Computed values

compound, space group, method, result
PtTl2BrCl3, Amm2, r²SCAN+rVV10, splitting of the top two valence bands 0.42 eV
IrNiYb, Imma, DFT-r2SCAN, CIELAB lightness L* 82; redness (a*) 3; colour coordinate b* 7; C* value in CIELAB color space 8
Y3SbTe2, P-3m1, r²SCAN+rVV10, CIELAB lightness L* 56; redness (a*) -5; colour coordinate b* -7; C* value in CIELAB color space 8
MoZnN2, P6_3/mmc, r²SCAN + spin-orbit coupling, energy separation of the spin-split valence bands 0.00 meV; linear spin-splitting coefficient for holes 0.00 eV Å; energy separation of the spin-split conduction bands 0.00 meV; CB spin-splitting coefficient α 0.00 eV Å